Si(100)-(2×1), with one H on each dimer atom versus methylated amorphous SiO2 (a model of SiOCH), with 2.8 Si-CH3 and 1.4 OH per nm², initial uptake of tricarbonyl(2,3-dimethylbutadiene)ruthenium with no inhibitor, precursor at 10 Pa
functional: transition-state theory on rev-vdW-DF2//r²SCAN+rVV10 (no better than guessing on published processes)
remark: this method missed its lab check on sticking probabilities; first steps on ideal surfaces, not a film's selectivity; one patch of a glass that a learned potential made; the slab may have a lower form; this approach missed its lab check on selectivity; uptake on SiOCH may be too low
log10 of the uptake rate on H-terminated Si over that on SiOCH (150 °C): -3.1